Computed values

Compound	Symmetry	Case	Functional	Calculated electronic band gap [eV]	observed
zirconium oxide ZrO2	C2/m, No. 12	on the lattice of SnO2	HSE06	5.65	unstrained ZrO2 (phase not stated): band gap = 5.8 eV (indirect)
barium tin telluride BaSn2Te3	C2/c, No. 15	-	DD-RSH-CAM	1.43	-
Sc2CF2	P-3m1, No. 164	-	HISS	2.23	-
Nb-Au compound NbAu3	P4/nmm, No. 129	on the lattice of VAu3	r2SCAN	0.00	-
TaB	Cmcm	+1.6% biaxial strain in the (001) plane	LDA	0.00	unstrained TaB (Cmcm): band gap = 0 eV (a metal, no gap)
SrCaNCl	P-6m2	-	HSE06	3.34	-
rubidium lithium indium fluoride Rb2LiInF6	Fm-3m, No. 225	-	HSE06	7.79	-
GaAl3PAs3	Amm2, No. 38	+3% biaxial strain in the (001) plane, other dimensions held	M05-2X	3.79	-